Relaxed structures from a DFT study of these cases:
- an O vacancy near the interface of amorphous SiO2 on amorphous InGaZnO4 (model 2)
- an O vacancy with added H near the interface of amorphous SiO2 on amorphous InGaZnO4 (model 2)

They can include metastable forms and reference structures, such as a clean host or a free molecule. Learned potentials proposed many of the starting structures, and made any amorphous part.

A periodic cell (Ga20In20O149Si35Zn20, charge +2), relaxed in r2SCAN:
244
Lattice="11 0 0 0 11 0 0 0 26.7144" pbc="T T T"
O 4.674 3.209 0.008
In 10.93 9.051 0.036
In 8.285 5.849 0.061
O 3.423 9.126 0.067
O 6.917 1.504 0.216
Zn 8.955 1.212 0.253
Zn 10.66 3.589 0.602
O 7.157 4.005 0.565
O 6.509 6.922 0.683
Zn 5.798 0.186 0.931
O 6.707 9.508 0.88
O 9.679 10.578 0.958
Ga 2.469 10.534 1.117
Zn 2.621 7.599 1.21
O 9.667 7.851 1.268
Zn 2.326 2.542 1.744
O 3.861 6.254 1.71
O 4.154 0.075 1.805
O 9.519 2.463 1.838
O 1.423 9.17 1.845
O 0.999 4.081 1.994
O 9 5.381 2.057
O 1.557 0.854 2.203
In 8.418 9.268 2.205
Zn 10.635 6.623 2.344
Zn 10.512 0.726 2.438
In 7.82 3.479 2.567
In 5.633 6.672 2.584
O 1.41 6.83 2.971
O 3.422 3.299 3.087
In 2.743 5.239 3.179
O 6.557 2.06 3.436
O 7.389 7.673 3.376
Ga 4.514 10.29 3.461
O 8.895 10.852 3.49
O 6.691 5.096 3.636
In 10.976 3.55 3.701
Ga 1.644 8.573 3.654
O 3.548 8.75 3.74
Ga 8.425 6.04 3.79
O 6.313 10.231 3.775
Zn 4.764 2.392 4.084
Zn 1.866 0.842 4.295
O 0.096 1.623 4.321
O 9.096 4.092 4.34
Ga 7.359 0.685 4.392
O 9.985 6.81 4.39
O 4.367 6.212 4.453
O 3.809 0.612 4.566
O 0.897 9.986 4.653
Zn 6.887 8.68 5.049
O 1.435 4.614 5.109
Zn 10.036 10.998 5.141
Ga 5.693 5.135 5.332
O 1.837 7.727 5.546
Ga 3.739 7.667 5.51
O 8.625 1.339 5.649
O 4.517 3.627 5.701
O 8.381 9.56 5.942
In 0.232 6.32 6.024
O 6.684 6.739 6.049
O 5.075 8.941 5.992
Ga 2.696 3.627 6.132
O 6.164 0.938 6.3
O 2.204 1.846 6.308
In 8.957 3.282 6.3
O 6.987 4.208 6.402
Ga 1.127 9.45 6.46
In 4.356 10.935 6.519
O 9.564 5.284 6.939
O 10.959 10.916 6.996
O 4.111 6.6 7.135
Ga 7.801 5.828 7.21
Zn 7.859 0.421 7.269
Zn 6.076 2.68 7.266
O 2.744 9.737 7.259
Ga 0.786 1.479 7.431
O 10.919 8.274 7.376
Ga 9.131 8.834 7.404
Zn 5.697 7.742 7.52
O 10.618 2.918 7.805
O 2.654 4.044 7.963
O 7.977 2.288 8.149
O 1.183 6.154 8.136
O 8.28 7.45 8.26
Ga 3.057 5.893 8.421
O 4.28 0.527 8.585
O 8.595 10.182 8.61
Zn 3.284 2.33 8.791
Zn 0.481 4.475 8.807
O 7.216 5.346 8.932
O 1.533 1.404 9.106
O 5.344 2.918 9.068
O 5.566 8.82 9.05
Ga 0.757 7.758 9.159
In 3.564 9.574 9.196
Ga 9.248 2.841 9.274
Zn 10.251 10.559 9.609
Ga 8.781 6.244 9.749
O 2.756 7.582 9.652
Ga 5.829 4.542 9.791
O 0.944 9.57 9.811
O 9.688 4.523 9.953
O 4.049 5.346 10.021
In 7.33 9.111 10.114
O 10.404 7.15 10.194
In 5.163 1.089 10.443
O 9.948 1.507 10.39
Ga 0.793 2.049 10.652
O 1.231 3.883 10.743
O 3.474 2.339 10.896
O 6.774 10.989 11.011
O 7.932 7.231 11.108
O 9.231 9.763 11.177
O 3.812 10.451 11.179
Ga 3.125 4.179 11.299
Ga 3.64 7.043 11.295
O 6.355 4.603 11.49
In 1.686 10.027 11.731
Zn 10.76 4.824 11.871
O 5.296 7.681 11.912
In 8.538 0.558 12.072
O 1.206 1.042 12.073
In 9.716 8.028 12.225
O 2.681 5.751 12.296
O 2.782 8.317 12.443
In 6.78 6.265 12.719
O 7.796 2.288 12.845
Zn 6.064 3.252 12.89
O 4.146 3.746 12.877
O 10.812 6.437 12.861
In 2.991 1.71 13.016
In 4.55 9.405 12.952
O 10.055 3.581 13.079
O 5.097 1.385 13.304
O 0.469 9.159 13.325
Zn 1.451 7.146 13.391
Si 8.64 3.4 13.767
O 8.229 7.525 13.758
O 8.831 10.634 13.845
O 2.538 10.692 13.839
O 7.509 4.578 13.859
In 3.468 5.055 14.27
O 5.287 6.271 14.409
Si 1.237 9.993 14.547
O 5.528 10.17 14.539
O 2.329 2.95 14.588
Si 5.383 0.75 14.805
O 2.281 6.513 15.18
O 0.118 10.92 15.228
O 8.804 2.824 15.315
Si 8.385 7.732 15.338
Si 9.536 10.495 15.254
O 6.601 1.448 15.608
O 4.074 1.229 15.702
O 9.372 8.928 15.734
O 1.764 8.989 15.693
Si 5.485 7.063 15.816
Si 3.108 2.499 15.921
O 6.904 7.805 15.991
O 4.255 8.11 15.951
O 9.08 6.417 16.124
O 4.021 3.897 16.171
Si 2.682 7.768 16.166
Si 8.057 1.75 16.263
O 8.863 0.375 16.421
O 5.356 5.991 17.031
O 2.129 2.283 17.14
Si 4.723 4.592 17.483
Si 9.207 5.872 17.575
O 2.44 7.519 17.736
O 8.007 2.287 17.811
O 5.855 3.613 18.026
O 8.185 4.856 18.136
O 0.279 0.886 18.366
O 10.344 6.383 18.506
Si 1.565 1.874 18.572
Si 7.345 3.5 18.606
O 3.599 4.777 18.604
O 1.113 3.245 19.304
Si 2.581 7.917 19.3
O 2.726 1.102 19.413
O 9.725 9.765 19.42
O 2.991 9.452 19.548
Si 10.633 0.112 19.633
O 3.664 6.973 20.026
O 1.153 7.574 19.977
Si 3.8 5.371 20.112
Si 10.859 6.653 20.078
O 7.337 3.512 20.212
Si 2.499 10.782 20.345
O 9.727 1.179 20.465
O 5.287 5.082 20.606
O 0.905 10.667 20.553
Si 1.208 3.982 20.739
O 0.117 5.202 20.726
O 9.709 7.513 20.796
Si 9.22 9.059 20.826
O 2.659 4.657 21
O 7.624 9.096 21.114
Si 6.443 4.263 21.372
O 0.97 2.832 21.843
O 3.204 10.969 21.77
Si 9.262 0.67 21.94
O 9.773 10.085 21.997
O 7.645 0.587 22.058
O 7.31 5.311 22.212
O 5.715 3.154 22.283
O 5.504 9.931 22.322
Si 7.095 10.059 22.337
O 9.931 1.633 23.041
Si 4.242 10.699 22.97
Si 0.397 2.303 23.251
O 9.572 5.024 23.401
O 8.603 7.388 23.358
Si 8.155 5.824 23.503
O 4.798 1.068 23.621
Si 5.205 2.619 23.701
O 7.699 9.733 23.81
O 1.294 1.229 24.083
O 3.855 3.384 24.234
O 3.581 9.824 24.152
O 0.447 3.541 24.27
O 0.875 6.058 24.289
Si 8.731 8.622 24.403
Si 10.714 4.947 24.514
O 6.378 2.867 24.8
O 3.188 7.305 24.834
O 10.188 9.088 24.83
O 7.448 5.565 24.9
Si 3.874 8.709 25.286
Si 1.986 6.388 25.415
O 5.484 8.5 25.382
Si 1.113 1.293 25.705
Si 3.37 3.541 25.765
O 8.036 8.112 25.811
O 2.634 4.961 25.969
O 10.145 4.976 26.053
O 10.701 1.893 26.22
O 2.312 2.355 26.309
O 1.403 10.826 26.312
Si 6.285 2.955 26.416
Si 6.589 8.284 26.519
O 1.239 7.192 26.604

A periodic cell (Ga20In20O149Si35Zn20, charge -2), relaxed in r2SCAN:
244
Lattice="11 0 0 0 11 0 0 0 26.7144" pbc="T T T"
In 8.321 5.793 0.037
In 10.997 9.075 0.076
Zn 8.997 1.2 0.237
O 6.966 1.465 0.153
O 3.527 9.088 0.172
O 7.216 3.974 0.517
Zn 10.685 3.577 0.621
O 6.637 6.93 0.718
O 6.85 9.53 0.887
O 9.751 10.598 0.963
Zn 5.947 0.216 1.114
Ga 2.549 10.566 1.127
Zn 2.656 7.612 1.281
O 9.756 7.887 1.322
Zn 2.311 2.614 1.748
O 3.959 6.288 1.693
O 4.231 0.083 1.815
O 9.502 2.452 1.754
O 1.445 9.229 1.828
O 0.992 4.135 1.988
O 9.046 5.395 2.035
O 1.622 0.897 2.148
Zn 10.711 6.595 2.342
In 8.519 9.288 2.287
Zn 10.563 0.802 2.438
In 7.89 3.502 2.585
In 5.708 6.746 2.608
O 3.531 3.385 2.937
O 1.496 6.89 2.938
In 2.861 5.31 3.215
O 6.594 2.037 3.307
O 7.474 7.706 3.439
Ga 4.575 10.306 3.494
O 8.957 10.905 3.51
O 6.747 5.141 3.614
Ga 1.634 8.641 3.659
O 3.547 8.802 3.705
O 6.392 10.25 3.699
In 0.095 3.7 3.817
Ga 8.499 6.051 3.805
Zn 4.817 2.453 3.99
O 0.178 1.716 4.217
Zn 1.942 0.904 4.272
O 9.154 4.156 4.348
Ga 7.372 0.737 4.42
O 4.447 6.343 4.432
O 10.08 6.807 4.387
O 3.894 0.681 4.503
O 0.938 10.091 4.615
O 1.574 4.74 5.04
Zn 10.098 0.166 5.134
Zn 6.909 8.743 5.113
Ga 5.753 5.233 5.32
O 4.579 3.738 5.529
Ga 3.742 7.798 5.481
O 1.819 7.856 5.541
O 8.667 1.459 5.592
O 5.062 9.102 5.956
O 8.372 9.647 6.019
Ga 2.792 3.705 6.094
In 0.246 6.441 6.127
O 6.652 6.844 6.128
O 6.23 1.012 6.17
O 2.383 1.887 6.184
O 7.095 4.344 6.331
In 9.077 3.377 6.375
In 4.357 0.154 6.544
Ga 1.125 9.586 6.466
O 0.016 0.082 6.91
Zn 6.207 2.764 7.145
O 9.561 5.442 7.091
O 4.011 6.78 7.069
Zn 7.94 0.527 7.263
Ga 0.923 1.613 7.329
Ga 7.744 5.895 7.315
O 2.738 9.959 7.257
O 10.929 3.152 7.352
O 10.907 8.425 7.412
Zn 5.601 7.859 7.533
Ga 9.095 8.928 7.513
O 2.648 4.188 7.841
O 8.07 2.409 8.027
O 1.104 6.251 8.195
Ga 2.983 5.976 8.335
O 8.217 7.539 8.35
O 4.516 0.669 8.642
O 5.232 3.382 8.595
Zn 0.172 4.561 8.699
O 8.501 10.267 8.696
Zn 3.452 2.569 8.789
O 1.739 1.548 8.969
O 7.196 5.364 9.054
O 5.504 8.862 9.097
Ga 0.727 7.929 9.236
In 3.568 9.797 9.192
O 2.65 7.865 9.623
Ga 8.541 2.828 9.741
Ga 5.618 4.664 9.801
O 4.045 5.723 9.845
Ga 8.765 6.267 9.795
Zn 10.053 10.69 9.88
O 0.743 9.715 9.961
O 9.95 1.649 10.051
O 9.516 4.482 10.101
O 10.354 7.219 10.204
In 7.261 9.096 10.195
Ga 0.705 2.117 10.353
In 5.223 1.215 10.685
O 3.837 2.803 10.727
O 1.112 3.937 10.656
O 7.089 2.319 10.755
Ga 3.677 7.144 11.139
O 3.683 10.67 11.135
O 7.922 7.217 11.166
O 9.041 9.815 11.359
Ga 2.827 4.073 11.493
O 6.419 10.587 11.482
O 5.799 4.805 11.651
O 0.998 1.139 11.831
O 5.326 7.739 11.849
In 1.693 10.177 11.817
Zn 10.632 4.707 11.873
O 2.91 5.809 12.238
In 9.677 7.995 12.279
Zn 6.514 3.218 12.446
O 2.83 8.447 12.403
In 8.184 0.5 12.486
In 4.783 9.582 12.637
In 6.716 6.329 12.683
O 10.857 6.336 12.777
O 5.503 1.747 13.094
O 10.465 3.183 13.223
Zn 1.493 7.172 13.207
O 2.702 3.463 13.257
O 7.989 4.072 13.332
O 0.349 9.015 13.352
In 1.218 2.026 13.689
Si 8.948 2.825 13.707
O 8.258 7.23 13.815
O 1.915 10.985 13.924
O 8.347 10.137 14.052
In 3.451 5.098 14.22
O 5.351 6.051 14.424
O 5.214 10.464 14.378
Si 5.289 1.052 14.548
Si 0.909 9.934 14.606
O 2.248 6.589 15.068
O 3.909 1.583 15.224
O 8.887 2.414 15.298
O 10.68 10.722 15.287
Si 8.405 7.352 15.429
Si 9.145 10.148 15.419
O 6.446 1.534 15.604
O 1.469 2.645 15.606
O 4.266 8.118 15.704
O 1.716 9.06 15.7
Si 5.44 7.002 15.768
O 9.303 8.605 15.915
O 6.884 7.635 15.964
Si 2.69 7.833 16.03
Si 2.953 2.488 16.111
O 9.05 6.026 16.053
O 3.744 3.998 16.171
Si 7.901 1.577 16.303
O 8.462 0.085 16.552
O 5.115 6.05 17.03
Si 9.59 5.244 17.4
Si 4.588 4.605 17.46
O 2.942 1.994 17.635
O 2.589 7.57 17.619
O 7.886 2.234 17.789
O 5.791 3.652 17.877
O 8.153 4.851 18.156
O 10.208 6.415 18.414
O 0.591 0.858 18.471
Si 7.289 3.551 18.504
O 3.586 4.762 18.697
Si 1.879 1.83 18.816
Si 2.593 7.929 19.189
O 1.317 3.249 19.335
O 9.779 9.827 19.395
O 2.986 9.472 19.487
Si 10.766 0.105 19.654
O 1.151 7.559 19.786
O 2.808 1.114 19.943
Si 10.818 6.655 19.876
O 3.669 7.033 19.991
O 7.19 3.466 20.128
Si 3.814 5.44 20.153
O 9.865 1.202 20.465
Si 2.517 10.635 20.518
O 0.141 5.233 20.619
Si 1.253 4.059 20.732
O 5.301 5.207 20.679
O 0.92 10.528 20.651
O 9.8 7.554 20.773
Si 9.285 9.074 20.784
O 2.678 4.766 21.085
O 7.687 9.12 21.105
Si 6.462 4.294 21.321
O 0.981 2.918 21.848
Si 9.344 0.691 21.922
O 9.807 10.098 21.987
O 3.176 10.543 21.961
O 7.724 0.61 22.053
O 7.429 5.273 22.151
O 5.726 3.22 22.271
O 5.619 9.925 22.418
Si 7.208 10.071 22.356
O 9.991 1.652 23.039
Si 4.326 10.634 23.064
Si 0.452 2.341 23.25
O 8.659 7.389 23.338
O 9.675 5.049 23.386
O 4.764 1.119 23.494
Si 8.236 5.813 23.456
Si 5.222 2.647 23.665
O 7.825 9.747 23.826
O 1.357 1.252 24.054
O 3.892 3.421 24.226
O 0.516 3.558 24.291
O 0.966 6.073 24.307
Si 8.835 8.603 24.403
O 3.764 9.891 24.366
Si 10.796 4.971 24.521
O 6.408 2.828 24.76
O 7.513 5.538 24.844
O 10.297 9.047 24.834
O 3.269 7.331 24.87
Si 2.065 6.408 25.448
O 5.594 8.44 25.443
Si 3.994 8.687 25.406
Si 1.187 1.295 25.687
Si 3.428 3.553 25.768
O 8.145 8.082 25.806
O 2.715 4.981 25.987
O 10.204 4.986 26.045
O 10.768 1.878 26.192
O 2.364 2.377 26.277
O 1.52 10.83 26.274
Si 6.341 2.919 26.385
O 1.305 7.204 26.623
Si 6.727 8.291 26.561
O 4.739 3.199 26.693

A periodic cell (Ga20In20O149Si35Zn20, charge -1, net moment 1 μB), relaxed in r2SCAN:
244
Lattice="11 0 0 0 11 0 0 0 26.7144" pbc="T T T"
In 8.319 5.787 0.034
In 10.991 9.078 0.078
Zn 8.995 1.208 0.246
O 6.964 1.469 0.165
O 3.527 9.089 0.176
O 7.214 3.973 0.53
Zn 10.688 3.58 0.621
O 6.637 6.921 0.723
O 6.843 9.518 0.886
O 9.745 10.604 0.97
Zn 5.922 0.193 1.058
Ga 2.546 10.564 1.131
Zn 2.656 7.612 1.278
O 9.754 7.9 1.336
Zn 2.316 2.612 1.742
O 3.96 6.29 1.698
O 4.23 0.085 1.812
O 9.51 2.46 1.77
O 1.444 9.229 1.835
O 0.995 4.139 1.992
O 9.052 5.401 2.038
O 1.625 0.897 2.158
Zn 10.716 6.603 2.335
In 8.509 9.297 2.288
Zn 10.566 0.797 2.44
In 7.892 3.507 2.591
In 5.712 6.738 2.608
O 1.497 6.891 2.943
O 3.514 3.382 2.955
In 2.857 5.311 3.215
O 6.599 2.057 3.335
O 7.471 7.708 3.441
Ga 4.581 10.314 3.491
O 8.958 10.907 3.516
O 6.755 5.145 3.621
Ga 1.639 8.643 3.66
O 3.551 8.81 3.711
O 6.396 10.252 3.707
In 0.091 3.691 3.805
Ga 8.504 6.058 3.802
Zn 4.816 2.459 3.997
O 0.181 1.715 4.225
Zn 1.948 0.906 4.272
Ga 7.374 0.741 4.425
O 9.164 4.161 4.352
O 4.451 6.348 4.428
O 10.082 6.812 4.39
O 3.9 0.684 4.507
O 0.942 10.092 4.618
O 1.559 4.739 5.037
Zn 10.099 0.165 5.137
Zn 6.909 8.747 5.115
Ga 5.753 5.237 5.325
O 4.568 3.752 5.527
Ga 3.745 7.802 5.479
O 1.821 7.854 5.542
O 8.67 1.46 5.597
O 5.065 9.102 5.961
O 8.374 9.646 6.021
Ga 2.784 3.711 6.093
In 0.243 6.448 6.127
O 6.653 6.845 6.131
O 6.233 1.012 6.177
O 2.383 1.892 6.181
O 7.097 4.345 6.328
In 9.077 3.379 6.375
In 4.364 0.152 6.545
Ga 1.128 9.589 6.465
O 0.018 0.083 6.911
Zn 6.215 2.762 7.149
O 9.563 5.447 7.08
O 4.013 6.778 7.063
Zn 7.946 0.529 7.267
Ga 0.923 1.617 7.324
O 10.928 3.154 7.347
Ga 7.745 5.894 7.315
O 2.741 9.961 7.254
O 10.907 8.428 7.409
Zn 5.602 7.857 7.534
Ga 9.095 8.928 7.514
O 2.627 4.194 7.838
O 8.072 2.412 8.028
O 1.104 6.26 8.188
Ga 2.984 5.979 8.33
O 8.22 7.536 8.349
O 4.517 0.674 8.642
O 5.214 3.409 8.565
Zn 0.197 4.556 8.697
O 8.501 10.265 8.698
Zn 3.451 2.573 8.782
O 1.739 1.554 8.965
O 7.198 5.36 9.054
O 5.505 8.866 9.094
Ga 0.728 7.933 9.233
In 3.571 9.802 9.19
O 2.652 7.872 9.618
Ga 8.541 2.835 9.742
Ga 5.614 4.66 9.798
O 4.041 5.726 9.842
Ga 8.768 6.266 9.792
Zn 10.052 10.694 9.881
O 0.741 9.718 9.959
O 9.949 1.652 10.054
O 9.522 4.486 10.096
O 10.357 7.221 10.201
In 7.259 9.098 10.195
Ga 0.704 2.119 10.35
O 1.116 3.941 10.648
In 5.218 1.217 10.693
O 7.078 2.334 10.746
O 3.851 2.819 10.715
Ga 3.676 7.148 11.135
O 3.682 10.672 11.132
O 7.924 7.219 11.162
O 9.038 9.817 11.356
Ga 2.831 4.08 11.486
O 6.418 10.591 11.48
O 5.792 4.81 11.647
O 1.005 1.143 11.826
O 5.327 7.747 11.84
In 1.692 10.179 11.815
Zn 10.636 4.712 11.868
O 2.908 5.815 12.235
In 9.682 7.998 12.269
Zn 6.509 3.224 12.444
O 2.83 8.45 12.399
In 8.181 0.5 12.485
In 4.78 9.585 12.638
In 6.713 6.333 12.672
O 10.856 6.338 12.777
O 5.495 1.751 13.085
O 10.466 3.185 13.216
O 2.706 3.466 13.247
Zn 1.494 7.176 13.207
O 7.989 4.078 13.321
O 0.349 9.02 13.346
In 1.223 2.029 13.684
Si 8.948 2.832 13.699
O 8.257 7.231 13.807
O 1.916 10.988 13.921
O 8.346 10.135 14.047
In 3.45 5.101 14.215
O 5.348 6.058 14.416
O 5.215 10.471 14.375
Si 5.282 1.06 14.542
Si 0.908 9.937 14.602
O 2.246 6.588 15.069
O 3.901 1.588 15.22
O 8.886 2.436 15.297
O 10.679 10.729 15.28
Si 8.392 7.377 15.414
Si 9.145 10.158 15.414
O 6.443 1.55 15.592
O 1.466 2.666 15.597
O 4.261 8.122 15.701
O 1.708 9.059 15.696
Si 5.433 7.006 15.762
O 9.299 8.614 15.914
O 6.878 7.64 15.959
Si 2.685 7.835 16.031
Si 2.947 2.495 16.108
O 9.039 6.047 16.058
O 3.744 4.003 16.165
Si 7.897 1.587 16.292
O 8.459 0.097 16.541
O 5.119 6.05 17.025
Si 9.512 5.317 17.424
Si 4.582 4.611 17.457
O 2.929 2.003 17.63
O 2.584 7.573 17.621
O 7.89 2.246 17.779
O 5.786 3.657 17.877
O 8.146 4.844 18.183
O 10.257 6.378 18.415
O 0.582 0.86 18.47
Si 7.27 3.535 18.518
O 3.578 4.767 18.691
Si 1.872 1.83 18.815
Si 2.6 7.933 19.192
O 1.302 3.251 19.333
O 9.777 9.821 19.392
O 2.991 9.473 19.492
Si 10.763 0.101 19.654
O 1.155 7.561 19.791
O 2.803 1.118 19.939
Si 10.835 6.65 19.898
O 3.671 7.03 19.993
O 7.184 3.453 20.137
Si 3.814 5.437 20.152
O 9.861 1.195 20.468
Si 2.517 10.639 20.52
O 0.145 5.228 20.635
O 0.92 10.526 20.647
Si 1.258 4.05 20.741
O 5.303 5.198 20.667
O 9.784 7.543 20.751
Si 9.278 9.07 20.78
O 2.682 4.758 21.084
O 7.682 9.114 21.105
Si 6.455 4.288 21.33
Si 9.345 0.681 21.926
O 0.987 2.908 21.853
O 9.807 10.087 21.985
O 3.172 10.556 21.966
O 7.725 0.602 22.06
O 7.427 5.269 22.151
O 5.717 3.22 22.281
O 5.614 9.924 22.419
Si 7.204 10.064 22.358
O 9.997 1.64 23.043
Si 4.324 10.634 23.069
Si 0.455 2.332 23.255
O 8.668 7.379 23.34
O 9.67 5.034 23.388
O 4.766 1.115 23.51
Si 8.234 5.806 23.458
Si 5.216 2.645 23.676
O 7.819 9.734 23.828
O 1.36 1.248 24.066
O 3.886 3.418 24.237
O 0.516 3.551 24.295
O 0.958 6.069 24.313
Si 8.835 8.596 24.404
O 3.76 9.886 24.368
Si 10.791 4.963 24.522
O 6.402 2.831 24.772
O 7.509 5.532 24.846
O 10.293 9.049 24.84
O 3.26 7.327 24.88
O 5.589 8.43 25.446
Si 3.989 8.683 25.407
Si 2.055 6.405 25.456
Si 1.184 1.294 25.696
Si 3.424 3.554 25.777
O 8.145 8.069 25.809
O 2.705 4.979 26
O 10.201 4.981 26.049
O 10.767 1.88 26.206
O 2.361 2.375 26.293
O 1.512 10.829 26.285
Si 6.336 2.921 26.395
O 1.296 7.201 26.633
Si 6.725 8.278 26.559
O 4.734 3.201 26.706

A periodic cell (Ga20In20O149Si35Zn20), relaxed in r2SCAN:
244
Lattice="11 0 0 0 11 0 0 0 26.7144" pbc="T T T"
O 4.729 3.206 0.001
In 8.329 5.801 0.052
In 10.987 9.072 0.073
Zn 8.992 1.206 0.25
O 6.962 1.478 0.163
O 3.523 9.082 0.17
O 7.213 3.984 0.536
Zn 10.691 3.577 0.625
O 6.634 6.926 0.718
O 6.834 9.524 0.878
O 9.74 10.595 0.964
Zn 5.916 0.201 1.051
Ga 2.541 10.555 1.129
Zn 2.652 7.607 1.274
O 9.737 7.882 1.315
O 3.953 6.28 1.693
O 4.225 0.081 1.804
O 9.513 2.456 1.774
Zn 2.317 2.597 1.762
O 1.44 9.218 1.831
O 0.999 4.128 1.999
O 9.056 5.392 2.048
O 1.616 0.884 2.158
Zn 10.707 6.606 2.339
In 8.501 9.291 2.276
Zn 10.561 0.785 2.442
In 7.893 3.501 2.592
In 5.706 6.727 2.602
O 1.487 6.882 2.941
O 3.506 3.37 2.983
In 2.844 5.302 3.204
O 6.599 2.049 3.327
O 7.467 7.7 3.431
Ga 4.578 10.301 3.478
O 8.954 10.896 3.51
O 6.753 5.136 3.621
Ga 1.638 8.634 3.656
O 3.552 8.795 3.703
O 6.392 10.245 3.704
In 0.081 3.676 3.805
Ga 8.498 6.054 3.806
Zn 4.822 2.444 4.002
O 0.173 1.702 4.229
Zn 1.94 0.892 4.269
Ga 7.372 0.734 4.417
O 9.159 4.157 4.364
O 4.443 6.326 4.426
O 10.073 6.811 4.399
O 3.893 0.67 4.494
O 0.937 10.078 4.615
O 1.556 4.726 5.042
Zn 10.09 0.149 5.135
Zn 6.911 8.742 5.103
Ga 5.751 5.226 5.317
O 1.822 7.84 5.538
Ga 3.745 7.787 5.473
O 8.664 1.449 5.595
O 4.59 3.72 5.556
O 5.066 9.088 5.954
O 8.373 9.644 6.016
Ga 2.786 3.688 6.077
In 0.251 6.428 6.114
O 6.662 6.84 6.112
O 6.223 1.014 6.173
O 2.375 1.874 6.178
O 7.083 4.339 6.349
In 9.067 3.363 6.378
In 4.358 0.134 6.522
Ga 1.125 9.576 6.458
O 0.01 0.065 6.911
O 9.566 5.433 7.101
O 4.022 6.767 7.062
Zn 6.181 2.768 7.153
O 2.739 9.942 7.244
Zn 7.927 0.523 7.258
Ga 0.913 1.603 7.32
O 10.929 3.149 7.344
Ga 7.749 5.898 7.299
O 10.912 8.413 7.411
Zn 5.609 7.852 7.519
Ga 9.103 8.93 7.505
O 2.712 4.17 7.827
O 8.064 2.403 8.034
O 1.106 6.226 8.176
Ga 2.982 5.966 8.317
O 8.228 7.535 8.339
O 4.509 0.644 8.611
O 5.301 3.244 8.735
Zn 0.118 4.569 8.685
O 8.499 10.262 8.693
Zn 3.433 2.556 8.789
O 1.727 1.532 8.961
O 7.174 5.381 9.039
O 5.504 8.84 9.093
Ga 0.729 7.92 9.213
In 3.575 9.783 9.171
O 2.648 7.854 9.603
Ga 8.547 2.814 9.741
Ga 5.615 4.679 9.786
O 4.033 5.703 9.84
Ga 8.756 6.265 9.774
Zn 10.052 10.697 9.872
O 9.962 1.649 10.048
O 0.723 9.694 9.968
O 9.498 4.484 10.098
O 10.365 7.193 10.189
In 7.258 9.109 10.178
Ga 0.715 2.121 10.349
In 5.244 1.246 10.597
O 3.759 2.736 10.749
O 1.1 3.945 10.659
O 7.157 2.251 10.819
Ga 3.669 7.153 11.122
O 7.927 7.223 11.15
O 3.684 10.678 11.1
O 9.027 9.83 11.36
Ga 2.822 4.076 11.481
O 6.406 10.601 11.455
O 5.787 4.784 11.64
O 0.971 1.142 11.837
O 5.317 7.748 11.835
In 1.704 10.198 11.792
Zn 10.633 4.715 11.869
O 2.902 5.82 12.225
In 9.714 8.006 12.202
O 2.826 8.458 12.386
In 8.154 0.532 12.466
Zn 6.511 3.216 12.457
In 6.701 6.331 12.631
In 4.782 9.615 12.604
O 10.845 6.346 12.791
O 5.551 1.736 13.131
Zn 1.491 7.19 13.183
O 10.464 3.212 13.257
O 2.707 3.478 13.258
O 7.98 4.102 13.341
O 0.348 9.03 13.34
In 1.225 2.038 13.682
Si 8.939 2.846 13.714
O 8.252 7.246 13.777
O 1.943 10.994 13.913
O 8.318 10.178 14.076
In 3.447 5.122 14.195
O 5.345 6.096 14.407
O 5.204 10.448 14.379
Si 5.292 1.035 14.567
Si 0.923 9.951 14.58
O 2.235 6.592 15.076
O 3.909 1.581 15.232
O 8.856 2.493 15.336
Si 8.338 7.502 15.343
O 10.699 10.763 15.253
Si 9.168 10.213 15.405
O 1.475 2.682 15.602
O 6.432 1.502 15.662
Si 5.413 7.035 15.749
O 4.236 8.134 15.736
O 1.682 9.066 15.704
O 6.852 7.71 15.948
O 9.302 8.651 15.914
Si 2.658 7.843 16.035
Si 2.961 2.506 16.101
O 8.954 6.138 16.108
O 3.774 4.015 16.151
Si 7.901 1.59 16.309
O 8.518 0.125 16.572
O 5.186 6.055 17.02
Si 4.594 4.629 17.441
O 2.944 2.041 17.634
Si 9.188 5.751 17.592
O 2.551 7.574 17.63
O 7.906 2.239 17.815
O 5.805 3.682 17.89
O 8.195 4.782 18.27
O 10.337 6.362 18.443
O 0.59 0.876 18.456
Si 7.236 3.463 18.579
O 3.59 4.795 18.671
Si 1.879 1.845 18.806
Si 2.632 7.954 19.193
O 1.3 3.267 19.329
O 9.792 9.815 19.38
O 3.015 9.493 19.485
Si 10.775 0.107 19.638
O 1.192 7.576 19.829
O 2.807 1.137 19.934
Si 10.899 6.667 19.994
O 3.702 7.045 19.982
Si 3.836 5.45 20.138
O 7.185 3.43 20.182
O 9.866 1.196 20.449
Si 2.53 10.657 20.517
O 5.33 5.199 20.635
O 0.933 10.524 20.622
O 0.167 5.225 20.659
O 9.773 7.545 20.729
Si 1.29 4.037 20.754
Si 9.282 9.092 20.78
O 2.705 4.77 21.071
O 7.689 9.123 21.091
Si 6.443 4.29 21.367
Si 9.352 0.691 21.915
O 1.021 2.898 21.858
O 7.733 0.607 22.036
O 9.825 10.097 21.974
O 3.176 10.573 21.961
O 7.427 5.272 22.16
O 5.676 3.237 22.295
Si 7.202 10.074 22.35
O 5.613 9.931 22.4
O 10.007 1.652 23.023
Si 4.327 10.634 23.07
Si 0.467 2.33 23.263
O 8.662 7.389 23.327
O 9.674 5.046 23.384
O 4.778 1.109 23.517
Si 8.238 5.816 23.472
Si 5.199 2.645 23.699
O 7.826 9.747 23.811
O 1.363 1.245 24.073
O 3.863 3.404 24.25
O 0.517 3.557 24.288
O 0.958 6.07 24.306
Si 8.832 8.603 24.4
O 3.755 9.875 24.355
Si 10.791 4.966 24.526
O 6.393 2.849 24.777
O 10.293 9.048 24.828
O 7.519 5.543 24.857
O 3.26 7.319 24.873
O 5.587 8.43 25.434
Si 3.986 8.676 25.402
Si 2.053 6.404 25.454
Si 1.179 1.289 25.706
Si 3.412 3.551 25.795
O 8.138 8.082 25.798
O 2.692 4.976 26.005
O 10.201 4.979 26.05
O 10.76 1.88 26.199
O 2.354 2.37 26.307
O 1.505 10.821 26.285
Si 6.333 2.933 26.403
O 1.291 7.203 26.626
Si 6.718 8.283 26.553
